## Ru11Rh (Amm2), +2.4% biaxial strain in the (010) plane
DFT (r2SCAN) results
longest Rh–neighbour distance in the first coordination sphere: 2.777 Å
out-of-plane strain normal to (010): -1.360 %

## Cd3Hg2Se5 (I-4m2), -3.6% (110) biaxial strain, out-of-plane dimension fixed
vdW-DF-C09 results
remark: doubtful: so small a gap may close between the k-points
computed band gap: 0.08 eV

## C4Si3V (P3m1)
rev-vdW-DF2 results
magnetic moment: 0.06 μ_B/atom

## Al2Ga4N5Sb (Pm)
DFT (PBEsol) results
mean atomic volume: 13.3 Å³/atom

## BiF12K2Sb (Cmmm), ε = +3% along [100], all other strain components zero
PBE+D3(BJ) results
E_strained − E_unstrained: 1.562 meV/atom
applied uniaxial stress (σ > 0 for tension): 0.862 GPa

## greenockite (cadmium monosulfide)
PBE+D3(BJ) results
a-axis lattice constant: 4.136 Å
cell length c: 6.739 Å
mass density: 4.806 g/cm3
⟨d_NN⟩: 2.530 Å
minimum distance from Cd to any other atom: 2.530 Å
expt.: a = 4.137, c = 6.716 Å (hexagonal), density = 4.82 g/cm³ (300 K)

## InSi (F-43m)
DFT-LDA results
electronic density of states near the Fermi level (within about 0.2 eV): 0.644 states/eV per atom
mean magnitude of the group velocity on the Fermi surface: 7.226 10⁵ m/s

## SrNb2O6 (P4/mmm), +0.75% biaxial strain in the (001) plane
DFT (PBEsol) results
E_strained − E_unstrained: 1.740 meV/atom
average in-plane stress (tensile positive): 3.020 GPa